Simulation summary

With G0W0@ωB97X-D3(BJ)//ωB97X-D3(BJ), we obtain for gaseous GeCl2 (name: germanium dichloride) (remark: not checked against measurements) an ionization energy of occupied level 7, counted from the highest, degenerate levels grouped of 24.6 eV and an ionization energy of occupied level 8, counted from the highest, degenerate levels grouped of 25.5 eV.

With HSE06 on r²SCAN geometries, we obtain for an O atom (of a hydroxyl; neighbours Ga at 1.92 Å (which has 4 O), Zn at 2.04 Å (4 O), Zn at 2.43 Å (5 O); H at 0.992 Å; 0.99 Å from the defect) at interstitial H (charge -1; as a hydroxyl; nearest metals Zn at 2.3 Å, Ga at 2.4 Å, Ga at 2.5 Å, Ga at 2.7 Å and Ga at 2.8 Å) in Ga-Zn-O in the amorphous phase (Ga:Zn at. ratio 2:1) (remark: such values missed their lab check; a learned potential made the glass; metals trap two of the electrons; includes a lasting rearrangement of the glass) a ¹⁷O quadrupolar coupling constant C_Q of 6.03 MHz and an electric field gradient asymmetry parameter of 0.41.

With r²SCAN+rVV10 on rescaled rev-vdW-DF2 geometries, we obtain for Ir in place of one Si atom 2.3 Å below the Mo/Si-terminated tetragonal MoSi2(110) surface (remark: the same calculation in rev-vdW-DF2 missed its lab check on pure metals) a substitution energy of Ir for Si relative to bulk Ir and bulk Si of 2.50 eV and an E_seg (vs. equivalent site 4.5 Å deep, negative when this site is preferred) of -0.61 eV.

Calculations on N-terminated ε-TaN(10-11) with Sb in place of one N atom 4.8 Å below the surface with rev-vdW-DF2 (remark: this method missed its lab check on pure metals) yield an energy of substituting Sb for N, with Sb supplied by gaseous SbH3 minus 3/2 H2 and N released as gaseous NH3 minus 3/2 H2 of 8.47 eV.

Calculations on P42/nmc HfO2 containing 12.5 cation% Al, 6.25 cation% Si and compensating vacancies on 3.12% of O sites (cell and ions relaxed to zero stress, single Hf26Al4Si2O62 SQS cell) with HSE06 on r²SCAN+rVV10 geometries (remark: not checked against measurements; the tetragonal cell is distorted, and is tetragonal only on average) yield a calculated energy band gap (counting any defect levels) of 5.89 eV.

Calculations on Li on Mg's site next to N on O's site in MgO [Fm-3m] (charge -1, spin 1/2, about C4v symmetry, nucleus: O with 1 Li at 2.04 Å and 5 Mg at 2.04 to 2.08 Å, 4.27 Å from the atom with the most spin) with HSE06 yield an isotropic ¹⁷O hyperfine constant A_iso of -0.45 MHz, a ¹⁷O anisotropic HFCC A_aniso (A∥ = A_iso + 2A_aniso) of -0.29 MHz, a ¹⁷O nuclear quadrupole coupling e²Qq/h of 0.61 MHz, an asymmetry parameter η of 0.00, a ∫(ρ↑ − ρ↓) dV over the atom's Voronoi cell of 0.001 electrons and a p-projected spin magnetization within the atom's PAW sphere of 0.001 electrons.

Calculations on Ga on Si's site next to S on O's site in alpha-quartz SiO2 [P3221] (charge +2, spin 1/2, about C1 symmetry, nucleus: O with 2 Si at 1.62 Å, 2.86 Å from the atom with the most spin) with HSE06 yield a p-projected spin magnetization within the atom's PAW sphere of 0.019 electrons.

Calculations on Ag_Hf in baddeleyite-type hafnium oxide (charge -2, spin 1/2, about C1 symmetry, nucleus: O with 3 Hf at 2.08 to 2.20 Å and 1 Ag at 2.13 Å, 2.13 Å from the atom with the most spin) with r²SCAN on HSE06 geometries yield a ¹⁷O nuclear quadrupole coupling e²Qq/h of -1.37 MHz and a ∫(ρ↑ − ρ↓) dV over the atom's Voronoi cell of 0.079 electrons.

Calculations on the gas-phase dissociation AlMe2(iPr-amd) → AlMe2 + iPr-amd (iPr-amd: N,N'-diisopropylacetamidinato) with PBE0-D3(BJ)//ωB97X-D3(BJ) (remark: not checked against measurements) yield a 0 K bond dissociation energy of 5.07 eV.

With r2SCAN, we obtain for an O atom (bonded to 4 In; 2.65 Å from the defect) at interstitial H (charge -1; as H on metal; nearest metals In at 1.8 Å, In at 2.2 Å, In at 2.8 Å, Ga at 3.6 Å and In at 3.6 Å) in amorphous In-Ga-Zn oxide (In:Ga:Zn = 3:1:1) (remark: such values missed their lab check; a learned potential made the glass; the structure isn't a minimum in HSE06; usually not the lowest form at this charge; includes a lasting rearrangement of the glass) a ¹⁷O quadrupolar coupling constant C_Q of -1.37 MHz and an electric field gradient asymmetry parameter of 0.39.

With r²SCAN+rVV10, we obtain for the band of the Si-N stretch of NH2 bonded to Si (one mode per cell) at the reacting site after the step NH3(g) → NH2* + H* (at two bonded surface atoms (bare Si and bare Si)) on otherwise hydrogen-terminated Si(110) surface (slab model with a cell area of 1.3 nm²) (remark: not checked against measurements; the product may have lower forms) an IIR per cell (E ⊥ surface) of 8.4 km/mol.

With rev-vdW-DF2, we obtain for Si2H6 adsorbed on silicon-terminated IrSi(011) (lattice axes b < a < c) with a precoverage of 7.6 Si per nm² (periodic surface cell of 1.57 square nanometres) a max. Si-H bond length (adsorbate) of 1.51 Å and an internal Si-Si bond length of the adsorbate of 2.35 Å.

Calculations on the hydrogen interstitial (H_i) in the vicinity of the SiO2–4H-SiC(1-100) interface (1.7 Å from interface 1 on the a-SiO2 side, q = +1: 1 O neighbours, q = -1: 1 O neighbours, EF = E_VBM(4H-SiC), H2 molecule as reference) with HISS (remark: one site in one model; not checked against measurements) yield a formation energy, charge state +1 of -1.30 eV.

With HSE06, we obtain for B_As in ordered AlSb0.5As0.5 [P-4m2] (ordered alloy) (remark: may be too deep) a zero-phonon line for electron capture in charge state -1 of 0.84 eV, a reorganization energy for electron capture by the q = -1 defect of 0.31 eV, a mean phonon energy of the q → q − 1 electron-capture transition with q = -1 of 34 meV, a lower limit on the Huang–Rhys factor for electron capture by a center of charge -1 of 9.2, a classical activation energy for non-radiative electron capture by a centre of charge -1 of 0.23 eV and a PL band maximum ħω_max for radiative capture of a CBM electron in charge state -1 of 0.54 eV.

With LAK on r²SCAN geometries, we obtain for an O atom (bonded to 1 Ga and 2 Zn; 3.96 Å from the defect) at an O vacancy (charge +2; the missing O was bonded to 4 Zn; nearest metals Zn at 2.1 Å, Zn at 2.4 Å, Zn at 2.6 Å, Zn at 3.0 Å and Ga at 3.2 Å) in Ga-Zn-O in the amorphous phase (Ga:Zn at. ratio 1:5) (remark: such values missed their lab check; a learned potential made the glass; includes a lasting rearrangement of the glass) a ¹⁷O quadrupolar coupling constant C_Q of 3.11 MHz.

With ωB97M-V/SMD//B3LYP-D4 with no outer waters, we obtain for Pd(C10H12N2O8)²⁻ (aq) (square planar, singlet, ligand bound by 2 amine N and 2 carboxyl O; ligand, in any protonation state: ethylenediaminetetraacetate) an IAO charge on Pd of 0.88 e and an intrinsic atomic orbital charge on the ethylenediaminetetraacetate ligand of -2.88 e.

With B3LYP-D4/C-PCM, we obtain for the second transition state in the aqueous cleavage of the Si-O bond of SiF3-OAl(OH)2(H2O) (a cluster model of a silicate of Al) by F⁻ (3 further explicit waters, etchant at 1 mol/L, associative path; at this point: H transfer) an interatomic distance r(Si-O) for the bond to the departing group of 1.677 Å and a modulus of the imaginary frequency ωi of 377 cm^-1.

Calculations on Tc_Ti in rutile (titanium dioxide) (charge -2, spin 3/2, about Cs symmetry, nucleus: O with 3 Ti at 1.87 to 2.03 Å, 4.58 Å from the atom with the most spin) with r²SCAN on HSE06 geometries (remark: this charge is never the stable one) yield a ∫(ρ↑ − ρ↓) dV over the atom's Voronoi cell of 0.010 electrons.

Calculations on a C atom (in C5H7O; bonded to 2 C, and to 3 Ti of the surface) of reacted acetylacetone (enol) (split into C5H7O (on Ti), O (on Ti) and H (on Ti)) on clean Ti(0001) (areal coverage of 0.84 per square nanometer) with r²SCAN ΔSCF on r²SCAN+rVV10 geometries (remark: its lab check passed, but had no case like this; other products may be lower) yield a C 1s binding energy (referenced to the Fermi level, calibrated to one measured line) of 283.57 eV.

With r²SCAN+rVV10, we obtain for a C atom (bonded to 3 C) of intact adsorbed (1,5-cyclooctadiene)(ethylcyclopentadienyl)iridium on clean Ir(111) (areal coverage of 0.63 per square nanometer) (remark: partly dissociated, with a bond stretched by over 18%) a d_min(C–C) of 1.40 Å, a C-C bond length (max) of 1.49 Å and a height z (z = 0 at the top heavy atom of the adsorbate-free surface) of 4.7 Å.

Calculations on the transition state of the gas-phase protolysis Rh(CH2CHCHCH2)Cp + HCl → Rh(CH2CHCHCH2)Cl + CpH (singlet path) with ωB97X-D3(BJ) yield a forming H–C bond length of 1.82 Å and a H–C Mayer bond order (forming bond) of 0.14.

Calculations on one Rh-for-Si substitution 3.2 Å deep in Mo3Si(110) with Si termination with BEEF-vdW on rescaled rev-vdW-DF2 geometries (remark: the same calculation in rev-vdW-DF2 missed its lab check on pure metals) yield a substitution energy of Rh for Si relative to bulk Rh and bulk Si of 1.27 eV.

With HSE06, we obtain for the (Va_Sb–Va_Ga) defect complex in gallium antimonide (GaSb) (most favourable atomic arrangement for each defect charge) (remark: not checked against measurements) a lowest principal value of the defect elastic dipole, q = -2, Fermi energy at the valence-band maximum (expansion positive) of -19.5 eV, an intermediate principal value of the force dipole tensor (elastic dipole, positive for dilation of the crystal) in the -2 charge state, EF at the valence band top of -9.0 eV and a maximum eigenvalue of the elastic dipole tensor Pij for q = -2 and EF = E_VBM (positive = expansive) of -7.2 eV.

Calculations on an O atom (neighbours Ga at 1.89 Å (which has 3 O), In at 2.12 Å (5 O), In at 2.24 Å (6 O), In at 2.61 Å (6 O); 3.39 Å from the defect) at an O vacancy with one H 2.0 Å away (charge 0; as H on metal; the missing O was bonded to 1 In, 1 Ga and 1 Zn; the metals nearest to the vacant site are Ga at 1.7 Å, In at 2.3 Å, Zn at 2.6 Å, Zn at 2.9 Å and Ga at 3.4 Å) in a-InGaZnO (In:Ga:Zn = 2:1:1) with HSE06 on r²SCAN geometries (remark: not checked against measurements; a learned potential made the glass; this form is never the stable one in HSE06) yield a ¹⁷O isotropic hyperfine coupling constant of -21.3 MHz, a principal ¹⁷O hyperfine coupling constant of smallest magnitude of -11.8 MHz, a ¹⁷O hyperfine principal value (intermediate in magnitude) of -12.3 MHz and a largest-magnitude principal value of the ¹⁷O hyperfine tensor of -39.8 MHz.

Calculations on Cd_Ge in germanium (Ge) (at the measured lattice, charge 0, spin 1, about C3v symmetry, nucleus: Ge with 4 Ge at 2.44 to 2.45 Å, 3.93 Å from the atom with the most spin, mean of 3 alike) with PBEsol on HSE06 geometries (remark: probably depends on the cell's size; sensitive to the k-mesh; the isotropic part lacks core polarization) yield an a_iso(⁷³Ge) of -1.08 MHz and a ⁷³Ge axial hyperfine parameter b (defined by A∥ = a + 2b) of -0.56 MHz.

With harmonic transition-state theory on optB88-vdW//rev-vdW-DF2, we obtain for adsorbed SiH2I2 → adsorbed SiH2I + adsorbed I on Co/Si-terminated CoSi(100) bearing 3.2 Me-amd ligands per nm² (1.56 nm² cell, Me-amd: N,N'-dimethylacetamidinate) (remark: the same calculation in rev-vdW-DF2 missed its lab check on clean surfaces' barriers; it may split as it lands; the layer has a lower arrangement that the search missed; the saddle has no imaginary mode on a rigid slab; the saddle is mainly another motion than the bond's breaking) a log₁₀ of the forward rate constant kf (s⁻¹) at 200 °C of 6.9, a log₁₀ of the forward rate constant kf (s⁻¹) at 300 °C of 7.8 and a log₁₀ of the forward rate constant kf (s⁻¹) at 400 °C of 8.4.

With r²SCAN+rVV10, we obtain for the band of the rock of CH3 bonded to N (mixed with the antisymmetric N-C stretch of CH3 bonded to N; the 3rd highest in wavenumber of 3 such; one mode per cell) at the reacting site after the step SiMe3(NMe2) → SiMe3* + NMe2* on bare (0001) surface of β-Si3N4 (slab model with a cell area of 1.5 nm²) (remark: such values missed their lab check in r2SCAN+rVV10; the product may have lower forms) a harmonic vibrational frequency of 1084 cm^-1 and an ω_harm (D in place of H) of 837 cm^-1.

With RPBE//r²SCAN+rVV10, we obtain for a rearranged form of bare monoclinic ZrO2(001), after adsorbing 5.6 HCl per nm² (1.07 nm² cell) (remark: a rebuilt layer, which a real surface needn't reach) a vacuum level shift relative to the unmodified surface, referenced to the electrostatic potential deep in the slab of 0.28 eV.

Calculations on a C atom (bonded to O and Cr; one of 5 alike) of intact adsorbed Cr(CO)6 on clean NiSi(010) slab (Miller indices referred to the Pnma cell with b shortest) (areal coverage of 0.89 per square nanometer) with r²SCAN ΔSCF on r²SCAN+rVV10 geometries (remark: its lab check passed, but had no case like this; the thin slab distorts; the surface is metastable, as it has a lower form; at best metastable, as a reacted form is lower; a charge-transfer final state, so the main line may lie higher) yield a C 1s binding energy (referenced to the Fermi level, calibrated to one measured line) of 286.06 eV.

Calculations on an added Ir atom in a-Y2O3 (average of the lowest-energy sites of the cells) with DD-PBE0 on r²SCAN geometries (remark: not checked against measurements; a learned potential made the glass) yield a (2+/3+) charge transition level above the VBM of 2.29 eV, a (+/2+) charge transition level above the VBM of 2.97 eV and a (-/+) charge transition level above the VBM of 4.13 eV.

With PBEsol on r²SCAN geometries, we obtain for interstitial Be in TiC [Fm-3m] (remark: not checked against measurements) a solution energy of Be relative to bulk Be of 2.35 eV.

Calculations on an ordered monolayer of the carboxylic acid C19H38O2 (R-COOH → RCOO* + H*, R = octadecyl, H* on a surface anion) on bare AlN(10-10) with rev-vdW-DF2 (remark: this kind of calculation missed its lab check) yield a coverage Γ of lowest E per molecule (tested at 2.59, 3.24 and 4.32) of 3.24 molecules/nm².